Simulation summary

| Formula | Symmetry | System | Method | Computed VBM–CBM gap [eV] |
|---|---|---|---|---|
| Zn15Ge17As8P24 | No. 1 | NSP calculation | r2SCANh | 0.8 |